Computed values

According to r2SCAN, RuNi intermetallic [P4/mmm] (-1.5% strain applied along the [100] axis) has an electronic density of states near the Fermi level (within about 0.2 eV) of 1.231 states/eV per atom, a mean Fermi velocity ⟨v_F⟩ of 4.033 10⁵ m/s, a strain energy of 2.540 meV per atom and a uniaxial tensile stress (negative in compression) of -4.426 GPa. According to r2SCAN, bct Sn [I4/mmm] (+1.2% biaxial strain in the (110) plane) has an electronic density of states near the Fermi level (within about 0.2 eV) of 0.501 states/eV per atom, a mean Fermi velocity ⟨v_F⟩ of 16.06 10⁵ m/s and an average in-plane stress (σ_xx + σ_yy)/2 (tensile > 0) of 0.605 GPa. At the PBE level, the hafnium niobium nitride HfNb4N5 [I4/m] (+4.5% shear, axes [001] and [100]) shows an electronic density of states near the Fermi level (within about 0.2 eV) of 0.322 states/eV per atom, a strain energy of 6.665 meV per atom and a tangential stress of 4.315 GPa. At the PBEsol level, Ni2Pd2GeSi3 [Pm] (on the lattice of Pt2Pd2GeSi3) shows an electronic density of states near the Fermi level (within about 0.2 eV) of 0.338 states/eV per atom.